crystal	system	method	remark	E_form at the VBM (q = +1) [eV]	E_form at the VBM (q = 0) [eV]	E_form at the VBM (q = -1) [eV]
diamond (carbon)	substitutional beryllium, growth conditions chosen to minimise the dopant's formation energy, chemical potentials of -0.48 eV (Be) and 0.12 eV (C) referenced to the elements	r2SCAN with HSE06 band edges	not checked against measurements	5.35	6.00	7.20